{"formula": "H⁺ release from C4H6O5 forming C4H5O5⁻ in aqueous medium", "case": "ligand, in any protonation state: L-malate", "xc": "ωB97M-V/SMD//B3LYP-D4 with 12 explicit outer waters", "remark": "the method's mean absolute error on like measurements is 1.1 log units", "−log₁₀ K_a (T = 25 °C)": 5.4, "Δ_rG° at 25 °C [kJ/mol]": 30.9}